formula	space group	theory	result
Ba2MgAg6Ga	R-3m	r2SCAN	volume 26 Å³ per atom
Ba2Pt4Zn3In	P-4m2	r2SCAN	electrons per atom (filled shells, Ba 5p) 6.0; band centre from the Fermi level (filled shells, Ba 5p) -13.34 eV; electrons per atom (filled shells, Pt 5d) 9.3; band centre from the Fermi level (filled shells, Pt 5d) -3.02 eV; electrons per atom (filled shells, Zn 3d) 10; band centre from the Fermi level (filled shells, Zn 3d) -7.24 eV